{"compound": "C6H6Br2O3", "space_group": "C2/c", "method": "r²SCAN+rVV10", "n-type DOS effective mass [m₀]": 4.6, "effective conduction band density of states (300 K) [cm^-3]": 2.5e+20, "energy separation to the next conduction band [eV]": 0.00, "effective mass of holes [m₀]": 2.9, "density-of-states mass m_d* for holes [m₀]": 5.8, "valence band effective density of states N_v at 300 K [cm^-3]": 3.5e+20}